Simulation summary

Task: estimate the HSEsol result for the (010) surface of CrZrTaC3 in Imm2 (4.5 Å film) (remark: doubtful: it includes the strain energy of another functional's geometry).
Answer: surface energy σ 1.81 J m⁻²